First-principles data

Crystal & Space group & System & Functional & Result \\
\hline
Mg6ZnO7 & R-3m & - & PET-MAD-S 1.6 (machine-learned potential) & softest optical mode frequency at q = 0 (negative if unstable) 93.84 cm-1; mean phonon thermal conductivity κ$_{ph}$ at a temperature of 300 K 14.79 W m-1 K-1; κ$_{ph}$(300 K) perpendicular to the c axis 17.72 W m-1 K-1; κ$_{L}$ along the c axis at 300 K 8.938 W m-1 K-1; mean κ$_{lat}$ of the monoisotopic crystal at T = 300 K 15.71 W m-1 K-1 \\
AuInGa$_{2}$ & P4/mmm, tetragonal & with the lattice vectors of AuInSn$_{2}$ & r2SCAN meta-GGA & softest optical mode frequency at q = 0 (negative if unstable) -38.93 cm-1 \\
Ba4MgSe5 & R-3m & - & SevenNet-l3i5 (machine-learned potential) & softest optical mode frequency at q = 0 (negative if unstable) 33.03 cm-1 \\
Pd$_{2}$CuAl$_{3}$ & P-3m1, trigonal & - & PET-OMat-S (machine-learned potential) & softest optical mode frequency at q = 0 (negative if unstable) 83.76 cm-1 \\
BaZnO$_{2}$ & P3$_{1}$21, trigonal & - & r2SCAN meta-GGA & softest optical mode frequency at q = 0 (negative if unstable) 75.96 cm-1; mean phonon thermal conductivity κ$_{ph}$ at a temperature of 300 K 2.835 W m-1 K-1; κ$_{ph}$(300 K) perpendicular to the c axis 2.677 W m-1 K-1; κ$_{L}$ along the c axis at 300 K 3.152 W m-1 K-1; mean κ$_{lat}$ of the monoisotopic crystal at T = 300 K 2.844 W m-1 K-1 \\
Cu$_{2}$ZnSnSeTe$_{3}$ & Cm, monoclinic & - & PET-OMat-S (machine-learned potential) & softest optical mode frequency at q = 0 (negative if unstable) 49.11 cm-1 \\
HfPt2Cu & I4/mmm & - & SevenNet-0 (machine-learned potential) & softest optical mode frequency at q = 0 (negative if unstable) 87.33 cm-1 \\
MgO4 & P2/m & - & DFT-LDA & softest optical mode frequency at q = 0 (negative if unstable) 26.18 cm-1 \\